Computed values

We ran SevenNet-0 (machine-learned potential) on titanite-type CaGe2O5 (C2/c) (+1% biaxial strain parallel to (001)) and found that its strain-induced change in total energy is 1.651 meV atom⁻¹ and its mean in-plane normal stress in the tension-positive convention is 2.202 GPa.